Simulation summary

Compound  Space group  System  Method  Result
fcc tin  -  -  DFT-r2SCAN  density of states N(E) averaged over approximately EF ± 0.2 eV 0.507 states/eV per atom; average Fermi velocity 15.74 10⁵ m/s; unscreened plasma energy averaged over polarisation directions 11.22 eV; direction-averaged resistivity scaling figure of merit (ρ0λ) 6.457 10⁻¹⁶ Ω m²; E − Eβ-Sn 126.6 meV atom⁻¹
L12 Pt3In  Pm-3m  -  DFT-PBE  density of states N(E) averaged over approximately EF ± 0.2 eV 0.778 states/eV per atom; average Fermi velocity 3.865 10⁵ m/s
NiCuAl2  P4/mmm  -  WC  density of states N(E) averaged over approximately EF ± 0.2 eV 0.224 states/eV per atom; average Fermi velocity 9.305 10⁵ m/s
Cd2ZnGe  F-43m  -  DFT-r2SCAN  density of states N(E) averaged over approximately EF ± 0.2 eV 0.305 states/eV per atom; average Fermi velocity 10.47 10⁵ m/s
NbRhCo2  P4/mmm  -  DFT-PBEsol  density of states N(E) averaged over approximately EF ± 0.2 eV 0.859 states/eV per atom; average Fermi velocity 3.153 10⁵ m/s
Ta2CuAl5  P4/mmm  -  DFT-r2SCAN  density of states N(E) averaged over approximately EF ± 0.2 eV 0.481 states/eV per atom
rock-salt YSb  Fm-3m  on the lattice of LaSb  MS2  density of states N(E) averaged over approximately EF ± 0.2 eV 0.113 states/eV per atom
Au2PdIn  P3m1  -  DFT (LDA)  density of states N(E) averaged over approximately EF ± 0.2 eV 0.352 states/eV per atom
CuAl3  Pm-3m  -  DFT-r2SCAN  density of states N(E) averaged over approximately EF ± 0.2 eV 0.346 states/eV per atom; average Fermi velocity 12.57 10⁵ m/s
WMoC  I-4m2  -  DFT-PBE  density of states N(E) averaged over approximately EF ± 0.2 eV 0.409 states/eV per atom
Nb3ZrN4  P-6m2  keeping the Hf3ZrN4 lattice  DFT (LDA)  density of states N(E) averaged over approximately EF ± 0.2 eV 0.345 states/eV per atom
CsCl-type rhodium aluminide  -  pressure: 3 GPa  rev-vdW-DF2  density of states N(E) averaged over approximately EF ± 0.2 eV 0.255 states/eV per atom; average Fermi velocity 5.589 10⁵ m/s
HfTiCN  P3m1  -  DFT-PBEsol  density of states N(E) averaged over approximately EF ± 0.2 eV 0.398 states/eV per atom; average Fermi velocity 4.075 10⁵ m/s; G_VRH 153.8 GPa; isotropic Young's modulus in the Voigt–Reuss–Hill (VRH) scheme 384.9 GPa; single-crystal elastic constant C11 496.9 GPa; single-crystal elastic constant C12 151.4 GPa
VNbCN  P3m1  on the lattice of HfNbCN  DFT-PBEsol  density of states N(E) averaged over approximately EF ± 0.2 eV 0.667 states/eV per atom; average Fermi velocity 3.004 10⁵ m/s; unscreened plasma energy averaged over polarisation directions 4.136 eV; ab-plane unscreened plasma frequency 4.017 eV; ħω_p,c 4.362 eV; direction-averaged resistivity scaling figure of merit (ρ0λ) 9.725 10⁻¹⁶ Ω m²
TiCuAl2  P-6m2  -  DFT-r2SCAN  density of states N(E) averaged over approximately EF ± 0.2 eV 0.423 states/eV per atom; average Fermi velocity 4.188 10⁵ m/s; G_VRH 77.77 GPa; isotropic Young's modulus in the Voigt–Reuss–Hill (VRH) scheme 191.8 GPa; single-crystal elastic constant C11 194.8 GPa; single-crystal elastic constant C12 71.11 GPa
cubic Laves phase ZrZn2  -  [001] axis strained uniaxially by -1%  DFT (LDA)  density of states N(E) averaged over approximately EF ± 0.2 eV 1.197 states/eV per atom; energy difference ΔE with respect to the unstrained lattice 0.732 meV atom⁻¹; applied uniaxial stress (σ > 0 for tension) -1.644 GPa